DFT results

formula & space group & method & result \\
\hline
NaCl-type yttrium monotelluride & - & r2SCAN+rVV10 & theoretical density 6.22 g/cm^3; energy above the convex hull of competing phases 35 meV atom⁻¹; cohesion energy 4.97 eV/atom; DOS at the Fermi level 0.56 per eV per atom \\
CuInMg2Se4 & Cm & r2SCAN+rVV10 & LTC in the direction of easiest heat flow at room temperature from the phonon Boltzmann equation at the r2SCAN level 4.51 W m-1 K-1 \\
K3Hg4F12 & Pm & r2SCAN+rVV10 & transport spin polarization (negative if minority spins dominate) 0.00 %; vF (rms) 2.55 10⁵ m/s; lowest plasma frequency ωp along any direction 1.48 eV; product of bulk resistivity and electron mean free path 40.7 10⁻¹⁶ Ω m²; resistivity times electron mean free path along the axis where the product is smallest 34.2 10⁻¹⁶ Ω m²; resistivity–mean free path product along the least favorable axis 51.1 10⁻¹⁶ Ω m² \\
Ni9Sb2Ta & P4/mmm & r2SCAN & theoretical density 10.61 g/cm^3; energy above the convex hull of competing phases 30 meV atom⁻¹; cohesion energy 4.75 eV/atom; DOS at the Fermi level 0.46 per eV per atom \\